We ran PET-OMAD-S (machine-learned potential) on Mo3Si4Ge2 [C2] and found that its atomic volume is 14 Å3/atom. We ran r2SCAN on Ba5Pt2Sn [I4/mcm] and found that its atomic volume is 37 Å3/atom. When Rb2UBr6 [Fm-3m, No. 225] is calculated with HSE06 (remark: doubtful), the mean density of states in a window of roughly ±0.2 eV centred on E<sub>F</sub> is 0.912 states/eV per atom and the DOS spin polarization near E<sub>F</sub> is 100 %. We ran PBEsol on Ag<sub>2</sub>In<sub>4</sub>BiSbSe<sub>4</sub> [C222, orthorhombic] and found that its atomic volume is 30 Å3/atom.